DFT results

Within r2SCAN meta-GGA, the Mg_Zr–N_O pair in m-zirconium(IV) oxide (charge +3, at a 3-fold site of O, C1 symmetry, atom: the defect's N, with 2 O and 2 Zr as neighbours) is found to have an on-site force constant (stiffest axis, with all other atoms held) of 53.2 eV/Å², an on-site force constant (middle axis, with all other atoms held) of 48.4 eV/Å² and an on-site force constant (softest axis, with all other atoms held) of 5.81 eV/Å².

The C_O–N_O pair in ordered Hf0.5Zr0.5O2 in Pc (polar orthorhombic phase, Hf and Zr in alternate (001) planes, charge -1, at a 4-fold site of O and a 3-fold site of O, C1 symmetry, atom: the defect's N, with 1 C, 2 Hf, 2 Zr and 1 O as neighbours) was studied in r2SCAN meta-GGA, where its on-site force constant (stiffest axis, with all other atoms held) equals 27.0 eV/Å², its on-site force constant (middle axis, with all other atoms held) equals 17.4 eV/Å² and its on-site force constant (softest axis, with all other atoms held) equals 13.5 eV/Å².

The Al_Zn–H_i pair in ZnTe (zinc telluride) in F-43m (charge 0, C3v symmetry, atom: the defect's H, with 1 Al as neighbours) was studied in r2SCAN meta-GGA, where its on-site force constant (stiffest axis, with all other atoms held) equals 11.5 eV/Å², its on-site force constant (middle axis, with all other atoms held) equals 1.89 eV/Å², its on-site force constant (softest axis, with all other atoms held) equals 1.89 eV/Å² and its harmonic zero-point energy with H less that with D equals 57 meV.

The Be_Ga–v_N pair in wurtzite gallium mononitride (charge +2, Cs symmetry, atom: the defect's Be, with 3 N as neighbours) was studied in r2SCAN meta-GGA, where its on-site force constant (stiffest axis, with all other atoms held) equals 15.8 eV/Å², its on-site force constant (middle axis, with all other atoms held) equals 14.7 eV/Å² and its on-site force constant (softest axis, with all other atoms held) equals 9.68 eV/Å².

The Ti_Hf–H_i pair in ferroelectric orthorhombic hafnium(IV) oxide (charge -2, C1 symmetry, atom: the defect's H, with 3 Hf and 5 O as neighbours) was studied in r2SCAN meta-GGA, where its on-site force constant (stiffest axis, with all other atoms held) equals 9.11 eV/Å², its on-site force constant (middle axis, with all other atoms held) equals 7.12 eV/Å², its on-site force constant (softest axis, with all other atoms held) equals 4.23 eV/Å² and its harmonic zero-point energy with H less that with D equals 72 meV.

Within r2SCAN meta-GGA, the C_N–Hf_Al pair in 2H-aluminium nitride (charge 0, C3v symmetry, atom: the defect's C, with 3 Al and 1 Hf as neighbours) is found to have an on-site force constant (stiffest axis, with all other atoms held) of 26.3 eV/Å², an on-site force constant (middle axis, with all other atoms held) of 23.7 eV/Å² and an on-site force constant (softest axis, with all other atoms held) of 23.6 eV/Å².

Within r2SCAN meta-GGA, the B_Si–O_i pair in 4H-carborundum (4H polytype, charge 0, C1 but nearly Cs symmetry, atom: the defect's O, with 1 B and 1 C as neighbours) is found to have an on-site force constant (stiffest axis, with all other atoms held) of 50.1 eV/Å², an on-site force constant (middle axis, with all other atoms held) of 15.5 eV/Å² and an on-site force constant (softest axis, with all other atoms held) of 2.61 eV/Å².

N on O's site next to Si on Zn's site in wurtzite ZnO in P63mc (charge +1, Cs symmetry, atom: the defect's Si, with 3 O and 1 N as neighbours) was studied in r2SCAN meta-GGA, where its on-site force constant (stiffest axis, with all other atoms held) equals 41.3 eV/Å², its on-site force constant (middle axis, with all other atoms held) equals 33.8 eV/Å² and its on-site force constant (softest axis, with all other atoms held) equals 33.2 eV/Å².